According to rSCAN, B$_5$N$_3$As$_2$ in #44 (remark: doubtful) has a real part of the complex refractive index at 589 nm of 2.771.